With LAK on r2SCAN geometries, we obtain for Se-doped InSb (F-43m, 4.5×10²⁰ cm⁻³, 3.12% of Sb sites substituted) (periodic array of neutral dopants, at the undoped r2SCAN+rVV10 lattice, no spin-orbit coupling) (remark: the same calculation in HSE06 missed its lab check; the sampled k-points may miss some valleys) an electron optical mass of 0.179 m_0 and a bare free-carrier plasmon energy of 1.86 eV.